Simulation summary

monoclinic β polymorph of Ga2O3 (C2/m) with Ga-site W doping (site fraction 4.17%, dopant density 1.6×10²¹/cm³), neutral dopants periodically arranged on C_s sites with 6-fold oxygen coordination, undoped lattice constants from r2SCAN, SOC omitted
functional: HSE06 on r²SCAN geometries
remark: not checked against measurements
calculated mean energy of the lowest majority-spin W d level in the gap (above the valence band edge): 3.45 eV
calculated bottom of the lowest majority-spin W d level in the gap (above the valence band edge): 3.41 eV
calculated top of the lowest majority-spin W d level in the gap (above the valence band edge): 3.49 eV
filling of the lowest majority-spin W d level in the gap: 100 %
share on W of the lowest majority-spin W d level in the gap: 80 %